Calculated properties

Within r2SCAN meta-GGA, vanadium trialuminide (VAl3) (I4/mmm, tetragonal) (in the unit cell of NbAl3) is found to have a density of states within about 0.2 eV of the Fermi level of 0.175 states/eV per atom and a mean Fermi velocity of 2.172 10⁵ m/s.
Within DFT-LDA, CsCl-type InPd is found to have a density of states within about 0.2 eV of the Fermi level of 0.365 states/eV per atom, a mean Fermi velocity of 9.626 10⁵ m/s, a Drude plasma energy (mean over directions) of 7.768 eV and a resistivity times mean free path, ρλ (mean over directions) of 8.704 10⁻¹⁶ Ω m².